HSE06 on r2SCAN+rVV10 geometries predicts that substitutional Fe_Ti at the 180° domain boundary on (100) in tetragonal BaTiO₃ (biaxially clamped to SrTiO₃ along a and b, defect charge state -1, located at (0.5, 0.5, 0.5) of the paraelectric parent cell, periodic wall area 65 Å² per defect) (remark: not checked against measurements; uncorrected for its images' field, which can attract the wall) has a defect–domain-wall binding energy (positive = attractive) of 0.012 eV and a magnitude of ΔE between the domains on either side of the wall of 0.000 eV.

PBEsol on r2SCAN+rVV10 geometries predicts that wurtzite AlN with Sc replacing Al at the 180° domain wall on (101̄0) (zigzag polarity inversion boundary (IDB*), -2% biaxial strain normal to [0001], defect charge 0 e, one defect for every 92 Å² of boundary) (remark: not checked against measurements) has a defect–domain-wall binding energy (positive = attractive) of 0.016 eV and a magnitude of ΔE between the domains on either side of the wall of 0.000 eV.

r2SCAN+rVV10 gives a vacancy of O at the 180° domain wall on (010) in polar orthorhombic (Pca21) HfO2 (with the tetragonal pattern reversed and the polar layers in register, which is locally Pbca, at +1% biaxial strain across the polar axis, charge +2, defect at (0.25, 0.25, 0.25) of the non-polar parent's cell, 4-fold O site, one defect per 53 Å² of wall) (remark: not checked against measurements; uncorrected for its images' field, which can attract the wall) a defect–domain-wall binding energy (positive = attractive) of -0.001 eV and a magnitude of ΔE between the domains on either side of the wall of 0.000 eV.

r2SCAN+rVV10 gives a vacancy on the O sublattice at the 180° ferroelectric domain wall on (010) in polar orthorhombic (Pca2₁) Hf₀.₅Zr₀.₅O₂ (tetragonal distortion pattern retained, polar layers in registry, alternating cation planes along [001], q = +1, defect at fractional coordinates (0.25, 0.75, 0.25) of the nonpolar parent, 3-coordinate O site, 53 Å² of wall per defect) (remark: not checked against measurements; the wall slides freely from some places; the wall is held partway through a step, so it depends on the defects' spacing; uncorrected for its images' field, which can attract the wall) a defect–domain-wall binding energy (positive = attractive) of 0.164 eV.

r2SCAN+rVV10 gives In in place of Ga at the 180° domain wall on (10-10) in wurtzite GaN (the zigzag inversion boundary IDB*, charge 0, one defect per 99 Å² of wall) (remark: not checked against measurements) a defect–domain-wall binding energy (positive = attractive) of 0.007 eV and a magnitude of ΔE between the domains on either side of the wall of 0.000 eV.

r2SCAN+rVV10 gives an Sc_Al–O_N complex at the 180° domain wall lying in the (101̄0) plane of wurtzite AlN (zigzag inversion domain boundary IDB*, charge state +1, defect at fractional coordinates (0.333, 0.667, 0) and (0.333, 0.667, 0.5) of the non-polar parent cell, one defect per 93 Å² of wall) (remark: not checked against measurements; uncorrected for its images' field, which can attract the wall) a defect–domain-wall binding energy (positive = attractive) of 0.136 eV and a magnitude of ΔE between the domains on either side of the wall of 0.293 eV.

r2SCAN+rVV10 gives a vacancy on the O sublattice at the 180° ferroelectric domain wall on (010) in polar orthorhombic (Pca2₁) ZrO₂ (opposite tetragonal distortion in the two domains, polar layers in registry, Pbca at the wall, q = 0, defect at (0.25, 0.75, 0.25) in the paraelectric parent cell, 3-fold O site, areal defect density 1/(54 Å²)) (remark: not checked against measurements) a defect–domain-wall binding energy (positive = attractive) of 0.015 eV and a magnitude of ΔE between the domains on either side of the wall of 0.001 eV.

PBEsol on r2SCAN+rVV10 geometries gives the Sn-for-Nb substitution at a (112̄0)-plane 180° domain wall in the R3c phase of LiNbO₃ (Y-type wall, q = -1, defect at (0, 0, 0) in the rhombohedral cell of the paraelectric parent, 82 Å² of wall per defect) (remark: not checked against measurements; uncorrected for its images' field, which can attract the wall) a defect–domain-wall binding energy (positive = attractive) of 0.115 eV and a magnitude of ΔE between the domains on either side of the wall of 0.001 eV.

PBEsol on r2SCAN+rVV10 geometries predicts that Er(Hf) substitutional point defect at the 180° domain wall with (010) wall plane in FE orthorhombic Pca2_1 Hf₀.₅Zr₀.₅O₂ (Pbca-like wall with tetragonal mode reversed and polar layers in registry, layered cation order along c, q = -1, defect at (0, 0, 0) in the nonpolar parent cell, one defect per 53 Å² of wall) (remark: not checked against measurements; uncorrected for its images' field, which can attract the wall) has a defect–domain-wall binding energy (positive = attractive) of 0.039 eV and a magnitude of ΔE between the domains on either side of the wall of 0.000 eV.

HSE06 on r2SCAN+rVV10 geometries gives wurtzite AlN with Si replacing Al at the 180° domain wall on (101̄0) (zigzag polarity inversion boundary (IDB*), -2% biaxial strain normal to [0001], defect charge +1 e, one defect for every 92 Å² of boundary) (remark: not checked against measurements; uncorrected for its images' field, which can attract the wall) a defect–domain-wall binding energy (positive = attractive) of 0.112 eV and a magnitude of ΔE between the domains on either side of the wall of 0.000 eV.

r2SCAN+rVV10 predicts that wurtzite AlN with O replacing N at the 180° domain wall on (101̄0) (IDB* boundary (zigzag), defect carrying charge +1, sheet density of one defect per 93 Å²) (remark: not checked against measurements; uncorrected for its images' field, which can attract the wall) has a defect–domain-wall binding energy (positive = attractive) of 0.135 eV and a magnitude of ΔE between the domains on either side of the wall of 0.000 eV.

r2SCAN+rVV10 predicts that Al on the Hf sublattice paired with a missing O atom at the 180° ferroelectric domain wall on (010) in polar orthorhombic (Pca2₁) HfO₂ (X_2^- mode keeps its sign across the DW, polar layers unshifted, q = +1, pair at (0, 0, 0) and (-0.25, -0.25, -0.25) in the nonpolar reference cell, O_3c site, 1 pair/53 Å² of DW) (remark: not checked against measurements; the defect partly reverses its neighbours; the wall slides freely from some places; uncorrected for its images' field, which can attract the wall) has a defect–domain-wall binding energy (positive = attractive) of 0.984 eV.

HSE06 on r2SCAN+rVV10 geometries gives a missing N atom at the 180° domain boundary on (213̄0) in wurtzite-phase AlN (IDB*, kink density 1 per 2.5 cells, wall displacement via kink migration, charge +3, wall coverage one defect per 82 Å²) (remark: not checked against measurements; uncorrected for its images' field, which can attract the wall) a defect–domain-wall binding energy (positive = attractive) of 0.509 eV and a magnitude of ΔE between the domains on either side of the wall of 0.000 eV.

PBEsol on r2SCAN+rVV10 geometries predicts that Sr in place of Hf paired with a vacancy of O at the 180° domain wall on (010) in polar orthorhombic (Pca21) HfO2 (with the tetragonal pattern kept and the polar layers in register, charge 0, defect at (0, 0, 0) and (0.25, -0.25, 0.25) of the non-polar parent's cell, 3-fold O site, one defect per 53 Å² of wall) (remark: not checked against measurements; the defect partly reverses its neighbours; the defect changes its form as the wall passes; a layer can be half reversed, so the wall's places are only nominal) has a defect–domain-wall binding energy (positive = attractive) of 0.568 eV.

r2SCAN on r2SCAN+rVV10 geometries predicts that wurtzite AlN with Ga replacing Al at the 180° domain wall on (213̄0) (IDB*, kink density 1 per 2.5 cells, wall displacement via kink migration, charge 0, wall coverage one defect per 123 Å²) (remark: not checked against measurements) has a defect–domain-wall binding energy (positive = attractive) of 0.002 eV and a magnitude of ΔE between the domains on either side of the wall of 0.000 eV.

r2SCAN+rVV10 gives Ta(Hf) substitutional point defect at the 180° domain wall with (010) wall plane in FE orthorhombic Pca2_1 Hf₀.₅Zr₀.₅O₂ (tetragonal pattern preserved, polar layers aligned, layered cation ordering alternating along c, charge state +1, defect at (0, 0, 0) in the nonpolar parent cell, one defect per 53 Å² of wall area) (remark: not checked against measurements; uncorrected for its images' field, which can attract the wall) a defect–domain-wall binding energy (positive = attractive) of 0.205 eV and a magnitude of ΔE between the domains on either side of the wall of 0.000 eV.